First-principles data

- Au1 Sb1 Se2 (R-3m): DFT-PBEsol (remark: doubtful: the gap is so narrow that the bands may be crossed or inverted) calculated bandgap energy 0.11 eV
- I3 K2 Na1 (I4/mmm): DD-r2SCANH calculated bandgap energy 6.30 eV
- Cl4 Hg1 Pb1 Tl2 (C2/m), -3% biaxial strain parallel to (100), zero out-of-plane strain: r2SCAN0 calculated bandgap energy 2.94 eV
- Au1 Ca1 Ge1 (P6_3/mmc): DFT-HSE06 calculated bandgap energy 0.00 eV
- C2 Si1 Ti1 (P-4m2), +1% [001] uniaxial strain: evGW0@r2SCAN calculated bandgap energy 0.93 eV
- LaYO2Te (I4mm): r2SCAN0 calculated bandgap energy 3.22 eV
- Al1 As1 In3 P2 Sb1 (P1), +1% [010] uniaxial strain: DFT-HSE06 calculated bandgap energy 1.16 eV
- Ca3 Cu2 (Immm): DFT-HSE06 calculated bandgap energy 0.00 eV
- YSF (P4/nmm): DFT-HSE06 calculated bandgap energy 3.10 eV
- Ac2 Br2 S1 Se1 (P-4m2): DFT-r2SCAN calculated bandgap energy 3.32 eV
- Hf1 O6 Si1 Sn2 (R3): sX-LDA calculated bandgap energy 2.27 eV
- As1 K1 Li2 (R3m), constrained to the KLi2P lattice: M08-HX calculated bandgap energy 2.16 eV